Calculated properties

CuCdO2 in I4/mcm | r2SCAN | site magnetic moment (max.) 0.50 μ_B | μ_0M_s 0.00 T | magnetic energy difference ΔE = E_other − E_FM (lowest-energy other order) -88.1 meV per magnetic atom
MgCoNi6H2 in Fm-3m | r2SCAN | site magnetic moment (max.) 2.26 μ_B | μ_0M_s 0.57 T | magnitude of the spin polarization at the Fermi level 80 % | magnetic energy difference ΔE = E_other − E_FM (lowest-energy other order) 138 meV per magnetic atom
Mg2Mn2AsBr5 in P-3m1 | r2SCAN+U+rVV10 | site magnetic moment (max.) 4.49 μ_B | μ_0M_s 0.00 T | magnetic energy difference ΔE = E_other − E_FM (lowest-energy other order) -181 meV per magnetic atom
UNpO6 in Fm-3m | r2SCAN (remark: the magnetic order is undecided) | site magnetic moment (max.) 1.02 μ_B | μ_0M_s 0.08 T | magnetic energy difference ΔE = E_other − E_FM (lowest-energy other order) 0.0 meV per magnetic atom